DFT results

YCuSTe (space group P2₁/c, #14), (100) surface plane, 12.4 Å thin film | HSE | electron affinity χ 3.58 eV
NaAuS2O8 (space group P21/c), neutral O vacancy (site 1 of 4), 48-atom cell | GGA-PBEsol (remark: doubtful) | calculated width of the largest electronic gap close to E_F 2.550 eV
SrSiV₂O₈ (space group P3̄, #147), (101̄0) surface plane, 13.8 Å thin film | r²SCAN | surface energy σ 0.93 J/m^2
Y3Cu2 (space group Cmmm) | r²SCAN | enthalpy of formation -0.18 eV per atom
Ag2Al2S3Se (space group C2), Sb substituting for S (site 1 of 2), 1 in 12 | optB88-vdW | total spin magnetic moment of the cell 0.991 Bohr magnetons | maximum local spin moment 0.440 Bohr magnetons
Fe₆CoPd₅ (space group Immm, #71), (001) surface plane, 11.2 Å thin film | r²SCAN | N(E) within ~0.2 eV of E_F 0.747 states/eV per atom | near-E_F spin polarization -63.70 % | maximum local spin moment 3.325 Bohr magnetons
ordered Rh₂ZnSn₀.₅Si₀.₅ (space group P4/mmm, #123) | r²SCAN | unit cell dimension a 4.131 Å | unit cell dimension c 6.514 Å
CaV₂O₅ (space group Pmmn, #59), tungsten dopant on a vanadium site (W_V), site fraction 1/8 | r2SCAN+rVV10 (remark: doubtful: the result may have an error that comes from the set-up or the analysis) | calculated width of the largest electronic gap close to E_F 0.688 eV
KScSeS (space group C2/m, #12) | MACE-MPA-0 (machine-learned potential) | volume 24.9 Å³/atom
ordered Mg₂.₅Zn₀.₅Cu₂ (space group P4/mmm, #123) | HSE (remark: doubtful: it includes the strain energy of another functional's geometry) | enthalpy of formation -0.10 eV per atom
MgZn2S2Te (space group Imm2), (100) surface, 10.0 Å film | GGA-PBEsol | IP 5.23 eV
CrB-type scandium monosilicide, (100) surface plane, 4.0 Å thin film | r²SCAN | surface energy σ 1.90 J/m^2
MgCdZn5O7 (space group R3m), neutral Cd-on-Zn antisite (site 3 of 5), 42-atom cell | DFT-LDA | calculated width of the largest electronic gap close to E_F 0.424 eV | calculated energy gap between occupied and unoccupied states 0.424 eV
Mn8CoNi3Al4 (space group P-43m) | GGA-PBEsol (remark: doubtful) | volume 11.5 Å³/atom
HfZr₃WC₅ (space group R3m, #160), neutral antisite hafnium on the zirconium sublattice (Hf_Zr) (site 2 of 3), 30-site supercell, all Δμ = 0 relative to the elemental phases | HSE (remark: doubtful: it includes the strain energy of another functional's geometry) | defect formation enthalpy ΔH_f -0.20 eV
Cu3O2F2 (space group P21/c) | GGA-PBEsol | calculated energy gap 0.00 eV
AgCdAlTe₃ (space group Cm, #8) | HSE | calculated energy gap 1.28 eV
ThOPo (space group P4/nmm, #129), 2D sheet, 2-layer | optPBE-vdW | IP 5.18 eV
In6AlP7 (space group C2), Ga substituting for In (site 3 of 3), 1 in 12 | HSE | calculated width of the largest electronic gap close to E_F 1.786 eV | calculated energy gap between occupied and unoccupied states 1.786 eV
PdSnF₆ (space group P3̄1c, #163), bismuth dopant on a palladium site (Bi_Pd), site fraction 1/6 | r2SCAN+rVV10 | N(E) within ~0.4 eV of E_F 0.497 states/eV per atom
Ag₄Cu (space group P4/mmm, #123) | r2SCAN+rVV10 | enthalpy of formation 0.05 eV per atom
RhGaSe₃, neutral selenium-site vacancy (V_Se) (next to 1 Ga and 3 Rh) in a sheet, 20-site supercell, all Δμ = 0 relative to the elemental phases | r²SCAN | defect formation enthalpy ΔH_f 2.61 eV
Cr3Si-type Mo₃Al, cobalt dopant on a molybdenum site (Co_Mo), x_Co = 4.17% | DFT-LDA | N(E) within ~0.4 eV of E_F 0.549 states/eV per atom
Sc2ZnAl2 (space group P4/mbm), (100) surface, 13.1 Å film | PET-OMat-S (machine-learned potential) | surface energy σ 1.37 J/m^2